First-principles data

1. Q³ α-cristobalite SiO2(101) surface (4.9 SiOH nm⁻²), band of the antisymmetric Hf-Cl stretch of Cl bonded to Hf (one mode per cell) at the reacting site after the step Hf-O-H* + HfCl4 → Hf-O-HfCl3* + HCl (earlier: HfCl4 binds at O-H and loses Cl as HCl, then H2O replaces the grafted group's Cl with OH, releasing HCl (three times)), supercell cross-section 1.6 nm²: r2SCAN+rVV10 (remark: not checked against measurements; the product may have lower forms; less sure, as it couples to atoms that were held) infrared intensity (per cell, field normal to the surface) 0.3 km/mol